Relaxed structures from a DFT study of the etch step (*Ge)(*GeF)GeF2 + HF(g) → (*Ge)GeF3 + *GeHF (HF breaking the Ge-Ge chain bond; once the site has reacted with 1 F2) on Ge(110), with one F on each top Ge atom

They can include metastable forms, forms that only their symmetry keeps from distorting, and reference structures, such as a clean host or a free molecule. Many lattices were held, and may come from another functional. Learned potentials proposed many of the starting structures, and made any amorphous part.

A slab (15 F, 60 Ge and 13 H atoms), relaxed in r2SCAN+rVV10 with the first 24 atoms held:
88
Lattice="11.9997 0 0 0 11.3135 0 0 0 27.5" pbc="T T F"
H 2 0.518 6
H 6 0.518 6
H 10 0.518 6
H 0 3.724 6
H 4 3.724 6
H 8 3.724 6
H 2 6.175 6
H 6 6.175 6
H 10 6.175 6
H 0 9.381 6
H 4 9.381 6
H 8 9.381 6
Ge 2 1.414 7.253
Ge 6 1.414 7.253
Ge 10 1.414 7.253
Ge 0 2.828 7.253
Ge 4 2.828 7.253
Ge 8 2.828 7.253
Ge 2 7.071 7.253
Ge 6 7.071 7.253
Ge 10 7.071 7.253
Ge 0 8.485 7.253
Ge 4 8.485 7.253
Ge 8 8.485 7.253
Ge 9.983 0.016 9.235
Ge 0.008 4.229 9.233
Ge 4.012 4.232 9.239
Ge 2.004 5.642 9.209
Ge 10.006 5.632 9.217
Ge 6.007 5.655 9.248
Ge 4.011 9.907 9.231
Ge 7.999 9.904 9.245
Ge 11.977 9.93 9.224
Ge 2.007 11.312 9.244
Ge 5.998 0.015 9.256
Ge 7.998 4.225 9.258
Ge 1.954 7.163 11.105
Ge 0.01 2.8 11.221
Ge 10.01 7.023 11.21
Ge 6.025 7.079 11.245
Ge 4.008 8.484 11.217
Ge 8.045 8.456 11.224
Ge 11.961 8.532 11.218
Ge 2.018 1.407 11.253
Ge 5.985 1.385 11.294
Ge 10.001 1.397 11.256
Ge 7.978 2.796 11.266
Ge 3.998 2.862 11.27
Ge 3.864 4.533 13.088
Ge 1.851 5.829 13.09
Ge 11.998 4.226 13.197
Ge 9.954 5.546 13.171
Ge 4.04 9.854 13.241
Ge 6.088 11.174 13.227
Ge 7.908 4.166 13.3
Ge 5.999 5.728 13.294
Ge 8.095 9.804 13.26
Ge 0.058 9.862 13.291
Ge 2.063 11.307 13.272
Ge 10.051 11.287 13.259
F 5.187 2.393 14.17
Ge 3.766 3.148 15.063
Ge 10.029 6.935 15.143
Ge 10.038 1.437 15.238
Ge 0.023 2.823 15.211
Ge 2.036 7.061 15.18
Ge 2.017 1.444 15.275
Ge 7.957 2.692 15.312
Ge 6.065 7.146 15.337
Ge 8.142 8.408 15.31
Ge 11.996 8.372 15.28
Ge 4.024 8.453 15.255
Ge 6.316 0.859 15.442
F 4.747 0.993 16.21
F 2.21 5.697 16.283
F 6.865 10.749 16.298
F 4.643 3.763 16.414
F 10.012 5.803 16.473
F 10.115 0.377 16.617
F 0.047 3.857 16.613
F 3.895 9.532 16.613
F 1.996 0.458 16.696
F 7.88 3.774 16.7
F 6.067 6.104 16.73
F 11.96 9.434 16.655
F 8.651 9.11 16.818
H 7.031 2.69 17.94
F 6.802 1.784 17.968

A slab (15 F, 60 Ge and 13 H atoms), relaxed in r2SCAN+rVV10 with the first 24 atoms held:
88
Lattice="11.9997 0 0 0 11.3135 0 0 0 27.5" pbc="T T F"
H 2 0.518 6
H 6 0.518 6
H 10 0.518 6
H 0 3.724 6
H 4 3.724 6
H 8 3.724 6
H 2 6.175 6
H 6 6.175 6
H 10 6.175 6
H 0 9.381 6
H 4 9.381 6
H 8 9.381 6
Ge 2 1.414 7.253
Ge 6 1.414 7.253
Ge 10 1.414 7.253
Ge 0 2.828 7.253
Ge 4 2.828 7.253
Ge 8 2.828 7.253
Ge 2 7.071 7.253
Ge 6 7.071 7.253
Ge 10 7.071 7.253
Ge 0 8.485 7.253
Ge 4 8.485 7.253
Ge 8 8.485 7.253
Ge 2.002 0.004 9.236
Ge 9.989 0.016 9.239
Ge 4.012 4.239 9.238
Ge 11.996 4.223 9.239
Ge 1.992 5.632 9.207
Ge 6.011 5.649 9.23
Ge 10.008 5.65 9.246
Ge 4.002 9.911 9.23
Ge 8.003 9.908 9.234
Ge 11.987 9.923 9.22
Ge 6 0.014 9.269
Ge 8.004 4.229 9.256
Ge 1.956 7.103 11.134
Ge 2.019 1.414 11.239
Ge 11.996 2.803 11.235
Ge 6.019 7.085 11.2
Ge 3.987 8.445 11.181
Ge 8.038 8.463 11.2
Ge 11.983 8.531 11.211
Ge 5.994 1.425 11.302
Ge 9.989 1.402 11.258
Ge 8.001 2.835 11.283
Ge 3.997 2.854 11.26
Ge 10.028 7.053 11.253
Ge 3.955 4.426 13.146
Ge 1.908 5.708 13.1
Ge 11.987 4.218 13.219
Ge 6.015 5.741 13.229
Ge 3.972 9.742 13.233
Ge 8.066 9.799 13.236
Ge 0.032 9.948 13.216
Ge 5.998 11.106 13.161
Ge 2.071 11.3 13.232
Ge 9.99 0.01 13.275
Ge 7.963 4.262 13.268
Ge 10.006 5.64 13.269
F 5.584 2.438 14.821
Ge 1.964 7.023 15.124
Ge 2.038 1.425 15.225
Ge 0.02 2.787 15.209
Ge 3.881 3.06 15.154
Ge 0.055 8.515 15.181
Ge 9.971 1.448 15.278
Ge 6.07 7.102 15.291
Ge 10.123 7.089 15.265
Ge 3.963 8.341 15.287
Ge 8.12 8.416 15.28
Ge 5.93 0.288 15.535
Ge 8.329 3.247 15.472
F 9.586 4.444 15.88
F 5.983 9.94 16.119
F 7.335 0.892 16.342
F 1.955 5.789 16.363
F 4.617 0.833 16.521
F 6.208 5.875 16.532
H 7.325 3.437 16.592
F 4.214 3.864 16.635
F 3.518 9.376 16.617
F 8.454 9.469 16.624
F 0.1 9.578 16.552
F 10.116 0.419 16.664
F 1.955 0.462 16.659
F 0.166 3.74 16.656
F 10.375 6.535 16.897

A slab (15 F, 60 Ge and 13 H atoms), relaxed in r2SCAN+rVV10 with the first 24 atoms held:
88
Lattice="11.9997 0 0 0 11.3135 0 0 0 27.5" pbc="T T F"
H 2 0.518 6
H 6 0.518 6
H 10 0.518 6
H 0 3.724 6
H 4 3.724 6
H 8 3.724 6
H 2 6.175 6
H 6 6.175 6
H 10 6.175 6
H 0 9.381 6
H 4 9.381 6
H 8 9.381 6
Ge 2 1.414 7.253
Ge 6 1.414 7.253
Ge 10 1.414 7.253
Ge 0 2.828 7.253
Ge 4 2.828 7.253
Ge 8 2.828 7.253
Ge 2 7.071 7.253
Ge 6 7.071 7.253
Ge 10 7.071 7.253
Ge 0 8.485 7.253
Ge 4 8.485 7.253
Ge 8 8.485 7.253
Ge 9.997 0.005 9.241
Ge 0.003 4.238 9.238
Ge 7.998 4.246 9.233
Ge 3.999 4.253 9.226
Ge 6.003 5.66 9.239
Ge 10.004 5.651 9.229
Ge 3.998 9.892 9.237
Ge 11.994 9.906 9.226
Ge 2.003 11.308 9.238
Ge 5.999 11.301 9.227
Ge 1.994 5.663 9.253
Ge 8.006 9.894 9.252
Ge 2.011 1.411 11.234
Ge 6.001 1.403 11.213
Ge 9.989 1.418 11.24
Ge 0.01 2.815 11.233
Ge 4.001 2.83 11.205
Ge 7.99 2.823 11.219
Ge 10.008 7.047 11.228
Ge 6.015 7.077 11.237
Ge 3.996 8.469 11.228
Ge 11.988 8.503 11.218
Ge 1.977 7.083 11.258
Ge 8.022 8.479 11.261
Ge 3.994 4.323 13.13
Ge 2.031 0.005 13.242
Ge 0.033 4.205 13.242
Ge 7.965 4.193 13.238
Ge 10.003 5.569 13.188
Ge 6.022 5.681 13.248
Ge 3.995 9.862 13.236
Ge 11.985 9.956 13.189
Ge 5.993 11.263 13.174
Ge 9.966 0.02 13.251
Ge 1.973 5.709 13.296
Ge 8.008 9.848 13.308
Ge 10.049 7.002 15.139
Ge 11.948 8.516 15.134
Ge 10.009 1.478 15.235
Ge 0.062 2.773 15.245
Ge 6.345 1.032 15.346
Ge 2.069 1.371 15.29
Ge 7.984 2.855 15.31
Ge 3.699 3.21 15.27
Ge 5.996 7.075 15.28
Ge 1.947 7.183 15.315
Ge 8.064 8.353 15.319
Ge 4.012 8.464 15.259
F 7.242 11 16.02
F 5.248 3.37 16.074
F 2.831 4.448 16.134
F 4.874 0.855 16.266
F 7.998 4.104 16.505
F 10.194 5.961 16.525
F 11.837 9.61 16.488
F 0.028 3.818 16.632
F 4.102 9.528 16.632
F 2.045 0.309 16.656
F 9.982 0.422 16.653
F 5.864 6.036 16.666
F 1.674 6.517 16.894
F 8.373 8.999 16.905
H 8.573 0.901 17.677
F 7.951 1.596 17.789

A slab (15 F, 60 Ge and 13 H atoms), relaxed in r2SCAN+rVV10 with the first 24 atoms held:
88
Lattice="11.9997 0 0 0 11.3135 0 0 0 27.5" pbc="T T F"
H 2 0.518 6
H 6 0.518 6
H 10 0.518 6
H 0 3.724 6
H 4 3.724 6
H 8 3.724 6
H 2 6.175 6
H 6 6.175 6
H 10 6.175 6
H 0 9.381 6
H 4 9.381 6
H 8 9.381 6
Ge 2 1.414 7.253
Ge 6 1.414 7.253
Ge 10 1.414 7.253
Ge 0 2.828 7.253
Ge 4 2.828 7.253
Ge 8 2.828 7.253
Ge 2 7.071 7.253
Ge 6 7.071 7.253
Ge 10 7.071 7.253
Ge 0 8.485 7.253
Ge 4 8.485 7.253
Ge 8 8.485 7.253
Ge 9.996 0.004 9.236
Ge 0.004 4.238 9.236
Ge 7.997 4.245 9.238
Ge 3.999 4.251 9.225
Ge 10.004 5.649 9.226
Ge 6.001 5.659 9.239
Ge 4.001 9.894 9.24
Ge 11.995 9.907 9.226
Ge 2.004 11.308 9.238
Ge 6.001 11.306 9.232
Ge 1.994 5.662 9.25
Ge 8.005 9.894 9.252
Ge 2.01 1.406 11.237
Ge 5.999 1.403 11.224
Ge 9.99 1.419 11.233
Ge 0.01 2.814 11.227
Ge 3.999 2.827 11.204
Ge 7.989 2.825 11.231
Ge 6.012 7.08 11.234
Ge 10.006 7.052 11.218
Ge 3.993 8.472 11.233
Ge 11.989 8.502 11.217
Ge 1.977 7.083 11.253
Ge 8.02 8.48 11.262
Ge 3.988 4.32 13.126
Ge 2.031 0.003 13.249
Ge 9.973 0.02 13.237
Ge 0.026 4.211 13.231
Ge 7.965 4.226 13.239
Ge 10.009 5.59 13.183
Ge 3.998 9.86 13.245
Ge 11.985 9.948 13.193
Ge 5.993 11.266 13.187
Ge 1.971 5.707 13.288
Ge 6.005 5.693 13.251
Ge 8.008 9.86 13.301
Ge 10.032 7.016 15.138
Ge 11.951 8.508 15.143
Ge 10.013 1.45 15.233
Ge 0.036 2.788 15.233
Ge 2.043 1.389 15.287
Ge 7.989 2.815 15.254
Ge 3.69 3.21 15.266
Ge 5.999 7.093 15.281
Ge 1.945 7.17 15.315
Ge 8.06 8.384 15.32
Ge 4.003 8.464 15.274
Ge 6.331 1.017 15.371
F 5.258 3.371 16.043
F 2.866 4.469 16.144
F 7.153 10.983 16.104
F 4.78 0.874 16.162
F 10.095 5.919 16.491
F 11.87 9.591 16.504
F 10.003 0.393 16.612
F 0.017 3.85 16.609
F 4.079 9.53 16.645
F 2.017 0.335 16.659
F 7.969 3.874 16.656
F 5.926 6.022 16.652
F 1.66 6.508 16.894
F 8.371 8.998 16.914
F 6.89 1.825 17.867
H 7.115 2.733 17.879

A slab (15 F, 60 Ge and 13 H atoms), relaxed in r2SCAN+rVV10 with the first 24 atoms held:
88
Lattice="11.9997 0 0 0 11.3135 0 0 0 27.5" pbc="T T F"
H 2 0.518 6
H 6 0.518 6
H 10 0.518 6
H 0 3.724 6
H 4 3.724 6
H 8 3.724 6
H 2 6.175 6
H 6 6.175 6
H 10 6.175 6
H 0 9.381 6
H 4 9.381 6
H 8 9.381 6
Ge 2 1.414 7.253
Ge 6 1.414 7.253
Ge 10 1.414 7.253
Ge 0 2.828 7.253
Ge 4 2.828 7.253
Ge 8 2.828 7.253
Ge 2 7.071 7.253
Ge 6 7.071 7.253
Ge 10 7.071 7.253
Ge 0 8.485 7.253
Ge 4 8.485 7.253
Ge 8 8.485 7.253
Ge 9.991 0.005 9.238
Ge 0.003 4.239 9.237
Ge 7.997 4.244 9.236
Ge 4.003 4.252 9.219
Ge 1.996 5.662 9.247
Ge 6.005 5.663 9.244
Ge 10.002 5.652 9.231
Ge 4.006 9.893 9.24
Ge 11.986 9.911 9.219
Ge 2.003 11.299 9.233
Ge 6.001 11.31 9.241
Ge 8.002 9.891 9.259
Ge 2.011 1.396 11.23
Ge 5.999 1.402 11.246
Ge 9.992 1.408 11.242
Ge 0.012 2.805 11.224
Ge 3.992 2.821 11.185
Ge 7.995 2.816 11.223
Ge 1.973 7.116 11.225
Ge 10.005 7.053 11.229
Ge 4.011 8.474 11.235
Ge 11.981 8.516 11.211
Ge 6.023 7.069 11.253
Ge 8.02 8.486 11.279
Ge 3.92 4.356 13.061
Ge 0.029 4.211 13.217
Ge 7.973 4.18 13.244
Ge 5.996 5.637 13.244
Ge 10.001 5.574 13.185
Ge 1.937 5.75 13.246
Ge 0 9.956 13.191
Ge 2.054 11.311 13.249
Ge 6.003 11.279 13.236
Ge 9.986 0.022 13.262
Ge 4.019 9.846 13.26
Ge 8.015 9.854 13.336
Ge 10.066 6.999 15.143
Ge 11.967 8.517 15.137
Ge 0.116 2.794 15.223
Ge 3.728 3.231 15.186
Ge 2.117 1.387 15.283
Ge 10.102 1.452 15.264
Ge 8.088 2.815 15.295
Ge 6.006 7.02 15.279
Ge 1.947 7.165 15.301
Ge 8.064 8.324 15.33
Ge 4.028 8.427 15.28
Ge 6.405 1.035 15.42
F 5.458 3.36 15.556
F 7.232 10.996 16.154
F 4.927 0.982 16.342
F 3.162 4.46 16.267
F 10.197 5.939 16.516
F 11.907 9.594 16.503
F 10.092 0.392 16.64
F 0.123 3.867 16.59
F 8.077 4.001 16.566
F 4.148 9.527 16.622
F 2.096 0.339 16.658
F 5.929 5.953 16.672
F 1.643 6.392 16.822
F 8.323 8.918 16.94
H 6.064 4.254 17.789
F 5.821 3.467 18.217

A slab (15 F, 60 Ge and 13 H atoms), relaxed in r2SCAN+rVV10 with the first 24 atoms held:
88
Lattice="11.9997 0 0 0 11.3135 0 0 0 27.5" pbc="T T F"
H 2 0.518 6
H 6 0.518 6
H 10 0.518 6
H 0 3.724 6
H 4 3.724 6
H 8 3.724 6
H 2 6.175 6
H 6 6.175 6
H 10 6.175 6
H 0 9.381 6
H 4 9.381 6
H 8 9.381 6
Ge 2 1.414 7.253
Ge 6 1.414 7.253
Ge 10 1.414 7.253
Ge 0 2.828 7.253
Ge 4 2.828 7.253
Ge 8 2.828 7.253
Ge 2 7.071 7.253
Ge 6 7.071 7.253
Ge 10 7.071 7.253
Ge 0 8.485 7.253
Ge 4 8.485 7.253
Ge 8 8.485 7.253
Ge 9.991 0.006 9.239
Ge 0.003 4.237 9.238
Ge 7.999 4.243 9.237
Ge 4.005 4.254 9.216
Ge 1.996 5.661 9.246
Ge 6.008 5.664 9.243
Ge 10.003 5.652 9.231
Ge 4.006 9.893 9.24
Ge 11.987 9.913 9.219
Ge 2.003 11.299 9.232
Ge 6.002 11.308 9.24
Ge 8.004 9.892 9.258
Ge 2.013 1.397 11.227
Ge 6.003 1.401 11.242
Ge 9.993 1.409 11.243
Ge 0.013 2.806 11.225
Ge 3.996 2.82 11.178
Ge 7.996 2.818 11.226
Ge 1.97 7.115 11.224
Ge 10.005 7.054 11.228
Ge 4.01 8.469 11.232
Ge 11.979 8.517 11.21
Ge 6.027 7.071 11.25
Ge 8.022 8.49 11.28
Ge 3.925 4.364 13.046
Ge 0.027 4.21 13.222
Ge 7.975 4.183 13.249
Ge 6.002 5.646 13.245
Ge 10.001 5.577 13.186
Ge 1.937 5.748 13.246
Ge -0.001 9.953 13.193
Ge 2.054 11.307 13.239
Ge 6 11.274 13.227
Ge 9.988 0.023 13.263
Ge 4.016 9.84 13.256
Ge 8.017 9.858 13.336
Ge 10.057 7.004 15.143
Ge 11.964 8.513 15.14
Ge 0.113 2.786 15.225
Ge 3.724 3.233 15.163
Ge 2.119 1.386 15.269
Ge 10.099 1.441 15.272
Ge 8.082 2.802 15.29
Ge 6.005 7.029 15.284
Ge 1.948 7.164 15.3
Ge 8.06 8.338 15.335
Ge 4.024 8.432 15.284
Ge 6.392 1.032 15.407
F 5.455 3.361 15.535
F 3.155 4.46 16.244
F 7.21 10.998 16.159
F 4.907 0.986 16.319
F 10.187 5.934 16.51
F 11.905 9.588 16.508
F 2.085 0.33 16.637
F 10.093 0.368 16.637
F 0.125 3.863 16.588
F 8.06 3.975 16.577
F 4.135 9.534 16.624
F 5.933 5.952 16.664
F 1.651 6.398 16.826
F 8.33 8.937 16.941
H 6.182 4.078 17.786
F 5.861 3.295 18.168

A slab (15 F, 60 Ge and 13 H atoms), relaxed in r2SCAN+rVV10 with the first 24 atoms held:
88
Lattice="11.9997 0 0 0 11.3135 0 0 0 27.5" pbc="T T F"
H 2 0.518 6
H 6 0.518 6
H 10 0.518 6
H 0 3.724 6
H 4 3.724 6
H 8 3.724 6
H 2 6.175 6
H 6 6.175 6
H 10 6.175 6
H 0 9.381 6
H 4 9.381 6
H 8 9.381 6
Ge 2 1.414 7.253
Ge 6 1.414 7.253
Ge 10 1.414 7.253
Ge 0 2.828 7.253
Ge 4 2.828 7.253
Ge 8 2.828 7.253
Ge 2 7.071 7.253
Ge 6 7.071 7.253
Ge 10 7.071 7.253
Ge 0 8.485 7.253
Ge 4 8.485 7.253
Ge 8 8.485 7.253
Ge 2.004 0.004 9.239
Ge 9.988 0.013 9.24
Ge 4.009 4.239 9.241
Ge 11.996 4.222 9.237
Ge 1.991 5.633 9.208
Ge 6.011 5.646 9.23
Ge 10.006 5.647 9.245
Ge 4.003 9.91 9.231
Ge 8.001 9.906 9.235
Ge 11.988 9.922 9.222
Ge 6 0.016 9.27
Ge 8.002 4.226 9.257
Ge 1.954 7.1 11.139
Ge 2.02 1.411 11.245
Ge 11.998 2.801 11.234
Ge 6.016 7.076 11.204
Ge 3.987 8.44 11.179
Ge 8.034 8.458 11.202
Ge 11.979 8.527 11.213
Ge 5.994 1.429 11.304
Ge 9.991 1.4 11.258
Ge 8.003 2.833 11.286
Ge 3.996 2.855 11.266
Ge 10.026 7.048 11.255
Ge 1.909 5.705 13.108
Ge 11.989 4.211 13.222
Ge 3.952 4.416 13.163
Ge 6.012 5.734 13.237
Ge 3.98 9.738 13.228
Ge 8.063 9.799 13.234
Ge 0.032 9.94 13.22
Ge 5.999 11.112 13.166
Ge 2.075 11.288 13.233
Ge 9.992 0.004 13.274
Ge 7.968 4.261 13.272
Ge 10.011 5.638 13.274
F 5.591 2.446 14.847
Ge 1.967 7.026 15.13
Ge 2.048 1.408 15.23
Ge 0.036 2.773 15.208
Ge 3.883 3.053 15.179
Ge 0.056 8.51 15.188
Ge 9.985 1.435 15.28
Ge 6.071 7.104 15.292
Ge 10.119 7.091 15.267
Ge 3.966 8.346 15.284
Ge 8.12 8.422 15.276
Ge 5.933 0.293 15.542
Ge 8.355 3.243 15.473
F 9.636 4.422 15.865
F 5.984 9.942 16.12
F 7.341 0.895 16.345
F 1.969 5.807 16.382
F 4.625 0.834 16.537
F 6.206 5.885 16.541
H 7.361 3.449 16.6
F 3.519 9.385 16.61
F 8.459 9.477 16.618
F 0.094 9.578 16.557
F 10.122 0.413 16.672
F 1.962 0.453 16.668
F 0.209 3.728 16.651
F 4.204 3.865 16.657
F 10.339 6.541 16.905
